In2GaPAs2 (space group P3m1), (11-20) surface, 8.4 Å film by r2SCAN => electron affinity 3.95 eV
(001)-oriented rutile-type ZrO2 surface, thickness t = 8.1 Å by HSE06 => electron affinity 1.58 eV; vs measured: ZrO2 (phase not stated): electron affinity = 2.07 eV
GaGeTe, neutral Te vacancy defect in a sheet, simulation box of 24 atoms by r2SCAN (remark: doubtful) => electron affinity 4.61 eV
(100)-oriented TiSiO4 surface (space group Pmn2_1), thickness t = 7.0 Å by PBEsol => electron affinity 4.33 eV
(11-20)-oriented Zn5S2Se2Te surface (space group R3m), thickness t = 4.0 Å by PBEsol => electron affinity 3.11 eV
rutile GeO2 (space group P42/mnm), (100) surface, 8.8 Å film by PBE+D3(BJ) => electron affinity 6.73 eV
(11-20)-oriented InAlAsSb surface (space group R3m), thickness t = 4.3 Å by PBEsol => electron affinity 3.71 eV
(010)-oriented ordered Ge0.5Si0.5O2 surface (space group Cmmm), thickness t = 15.3 Å by rSCAN => electron affinity 5.41 eV
(010)-oriented ordered ZnS0.5Se0.5 surface (space group Cm), thickness t = 5.8 Å by PBE => electron affinity 3.28 eV
(11-20)-oriented KO3Br surface (space group R3m), thickness t = 14.8 Å by WC => electron affinity 2.59 eV
LiMgN, thin (101)-oriented layer, approximately 12 Å thick by rev-vdW-DF2 => electron affinity 2.27 eV
2H β-GaSe, free-standing 2D crystal, 4-layer by MS2 => electron affinity 3.84 eV; vs measured: GaSe (phase not stated): electron affinity = 3.35 eV
Ga2AlN3 (space group Imm2), (010) surface, 9.5 Å film by HSE06@PBE => electron affinity 3.42 eV
6R-PbI2 (space group R-3m), free-standing 2D crystal, 2-layer by r2SCAN+rVV10 => electron affinity 3.71 eV
scotlandite (PbSO3), (010) surface plane, thickness t = 8.0 Å by PBEsol => electron affinity 3.49 eV
(010)-oriented marcasite-type OsP2 surface, thickness t = 5.9 Å by PBE => electron affinity 4.89 eV
Pt3Se4S2, free-standing 2D crystal by revPBE => electron affinity 4.15 eV
(100)-oriented BAlN2 surface (space group Pmn2_1), thickness t = 9.9 Å by PBEsol => electron affinity 2.28 eV
(110)-oriented zinc-blende Sn0.5Ge0.5 surface, slab thickness 4.3 Å, H-passivated by LDA => electron affinity 3.02 eV
Cd3ZnTe4 (space group Cm), (010) surface, 6.8 Å film by PBEsol => electron affinity 3.54 eV
(010)-oriented Cd2ZnS2Se surface (space group Imm2), thickness t = 12.2 Å by SCAN => electron affinity 4.11 eV
(11-20)-oriented Cd2PI surface (space group P3m1), thickness t = 8.7 Å by PBE0@PBE => electron affinity 3.29 eV
MgSnGe2O4, free-standing 2D crystal by r2SCAN (remark: doubtful) => electron affinity 2.61 eV
Hg3AsSe4I (space group P6_3mc), free-standing 2D crystal, 1-layer by revPBE+D3 (remark: doubtful) => electron affinity 3.44 eV